Computed values

| Crystal | Case | Theory | Remark | ΔETS relative to the clean surface (gas-phase reference for both) [eV] |
|---|---|---|---|---|
| the reaction Rh(CH2CHCH2)(CO)2* → Rh(CH2CCH2)(CO)2* + H* on Si-terminated MnP-type RhSi(011) (axes b < a < c) precovered with 7.6 I per nm² | 1.58 nm² cell | r²SCAN+rVV10//rev-vdW-DF2 | the same calculation in rev-vdW-DF2 missed its lab check on clean surfaces' barriers; it binds differently on the clean surface | 3.64 |
| the reaction MoH2Cp2* → MoHCp2* + H* on Si-terminated tetragonal MoSi2(112) precovered with 3.6 N(CH3)2 per nm² | 1.65 nm² cell | RPBE//rev-vdW-DF2 | it binds differently on the clean surface | 2.80 |